Calculated properties

PET-MAD-S 1.6 (machine-learned potential) run on rock-salt CdS (space group Fm-3m), (110) surface, 17.2 Å film finished: surface energy = 0.8 J/m2
MACE-MPA-0 (machine-learned potential) run on sodium lithium oxide (NaLiO4) (space group P2/m), (1 1 0) surface, t_film = 5.1 Å finished: surface energy = 0.2 J/m2
GGA-PBEsol run on Si5CGe4 (space group Imm2), (1 0 0) surface, t_film = 7.5 Å finished: surface energy = 1.1 J/m2
Vashishta (force field) run on SiO2 (silica) (space group Pna21), (1 0 0) surface, t_film = 10.3 Å finished: surface energy = 0.3 J/m2; vs experimental value: SiO2 (amorphous): mean surface energy 0.26 J/m² (296 K, total surface energy, anhydrous, heat of solution)
GGA-PBEsol run on W-Mo compound WMo (space group Cmmm), (0 1 0) surface, t_film = 11.2 Å (remark: doubtful: it includes the strain energy of another functional's geometry) finished: surface energy = 3.3 J/m2
GGA-PBE run on Na-Pb compound NaPb (space group P4/mmm), (1 1 0) surface, t_film = 9.5 Å (remark: doubtful: it includes the strain energy of another functional's geometry) finished: surface energy = 0.3 J/m2
MACE-MPA-0 (machine-learned potential) run on Ta2O5 (tantala) (space group Pmmn), (0 1 0) surface, t_film = 6.5 Å finished: surface energy = 0.7 J/m2
GGA-PBE run on Ti-Ta-Nb-Mo compound TiTaNbMo3 (space group Cmm2), (0 1 0) surface, t_film = 4.5 Å (remark: doubtful: it includes the strain energy of another functional's geometry) finished: surface energy = 2.5 J/m2
GGA-PBEsol run on Rh-Pt compound RhPt (space group R-3m), (11-20) surface, t_film = 8.2 Å finished: surface energy = 2.5 J/m2
GGA-PBEsol run on PtSeTe (space group Cm), (0 1 0) surface, t_film = 7.8 Å finished: surface energy = 0.9 J/m2
RPBE run on Ga2NP (space group P3m1), (11-20) surface, t_film = 7.1 Å (remark: doubtful: it includes the strain energy of another functional's geometry) finished: surface energy = 0.2 J/m2
GGA-PBEsol run on palladium nickel silicide (PdNiSi2) (space group Pmn21), (1 0 0) surface, t_film = 8.5 Å finished: surface energy = 1.8 J/m2
PET-OMAD-S (machine-learned potential) run on VNbN2 (space group P3m1), (11-20) surface, 7.8 Å film finished: surface energy = 1.5 J/m2
GGA-PBEsol run on rubidium potassium copper oxide (RbKCu2O4) (space group Amm2), (0 1 0) surface, t_film = 7.0 Å finished: surface energy = 0.3 J/m2
RPBE run on Cr-Au compound CrAu4 (space group I4/m), (1 1 0) surface, t_film = 9.2 Å finished: surface energy = 1.1 J/m2
RPBE+D3 run on InGaNSb (space group P3m1), (11-20) surface, 3.9 Å film (remark: doubtful: it includes the strain energy of another functional's geometry) finished: surface energy = 0.3 J/m2
GGA-PBE run on zinc blende gallium phosphide (space group F-43m), (1 1 0) surface, t_film = 11.7 Å finished: surface energy = 0.7 J/m2; vs experimental value: surface energy 1.9 J/m² (zinc-blende, (110) face)
DFT-LDA run on vacancy-ordered double perovskite potassium hexabromoplatinate (space group Fm-3m), (1 1 1) surface, t_film = 18.3 Å (remark: doubtful: it includes the strain energy of another functional's geometry) finished: surface energy = 0.1 J/m2
GGA-PBE run on HgGeSe2 (space group Pmn21), (100) surface, 5.9 Å film (remark: doubtful: it includes the strain energy of another functional's geometry) finished: surface energy = 0.3 J/m2
GGA-PBE run on Ni (space group Fm-3m), (111) surface, 6.0 Å film (remark: doubtful: it includes the strain energy of another functional's geometry) finished: surface energy = 1.9 J/m2; vs experimental value: Ni (Fm-3m): mean surface energy 2.385 J/m² (high temperature, printed temperature unit doubtful)
GGA-PBE run on GaAl3N3P (space group P3m1), (11-20) surface, 8.3 Å film finished: surface energy = 0.8 J/m2
GGA-PBE run on potassium sodium chloride (K2NaCl3) (space group P-3m1), (11-20) surface, t_film = 8.6 Å finished: surface energy = 0.2 J/m2
PET-MAD-S 1.6 (machine-learned potential) run on Pb5SeTe4 (space group C2/m), (1 0 0) surface, t_film = 13.2 Å finished: surface energy = 0.3 J/m2
SevenNet-l3i5 (machine-learned potential) run on zircon-type yttrium arsenate (space group I41/amd), (1 1 0) surface, t_film = 10.0 Å finished: surface energy = 0.8 J/m2